Simulation summary

Compound, Symmetry, Theory, Formation energy [eV/atom]
Sc2IrNi2Pt, P1, DFT-r2SCAN, -0.78